Ti₄CSb₂P [P3̄m1] | r²SCAN | volume 16.4 Å³ per atom
K₂Sc₂US₆ [C2/m] | r2SCAN+rVV10 | electron effective mass 19.00 electron masses
reidite (ZrSiO4) [I41/a] | r²SCAN | electron effective mass 7.10 electron masses
VRh₅Zn₄ [P4/mmm] | r²SCAN | bulk modulus 204 GPa
Co₂RhSe₄ [P1̄] | r²SCAN | nearest neighbours (Co–Se) 2.36 Å | nearest neighbours (Rh–Se) 2.49 Å
Cu₂AuSi [Pmmm] | r²SCAN | resistivity times mean free path along worst axis 10.3 ×10⁻¹⁶ Ω m²
Ni6ZnB3 [Cmc21] | r²SCAN | electrons per atom (filled shells, Ni 3d) 8.8 | band centre from the Fermi level (filled shells, Ni 3d) -2.35 eV | electrons per atom (filled shells, Zn 3d) 9.9 | band centre from the Fermi level (filled shells, Zn 3d) -7.52 eV | electrons per atom (filled shells, B 2p) 2.8 | band centre from the Fermi level (filled shells, B 2p) -4.63 eV
MnFe [P3̄m1] | r²SCAN | nearest neighbours (Fe–Fe) 2.63 Å | nearest neighbours (Mn–Fe) 2.63 Å
RbCd(NO2)3 [R3] | r²SCAN | energy above hull 98 meV/atom | cohesive energy 3.73 eV/atom | density 3.62 g/cm³
ScNiCuSn [F-43m] | r²SCAN | absorption of a small sphere in water (400 to 700 nm) 14 μm²/μm³ | absorption of a small sphere in water (700 to 1350 nm) 4.6 μm²/μm³
Rb₂BeH₄ [Pnma] | r²SCAN | energy above hull 0.0 meV/atom | cohesive energy 2.46 eV/atom | density 2.64 g/cm³
C₁₄H₁₂Co₃N₂O₁₂ [P1̄] | r2SCAN+rVV10 | mean Bader basin volume (N) 13.1 Å³ | mean Bader basin volume (H) 4.0 Å³ | mean Bader basin volume (Co) 9.2 Å³ | mean Bader basin volume (C) 8.1 Å³ | mean Bader basin volume (O) 14.7 Å³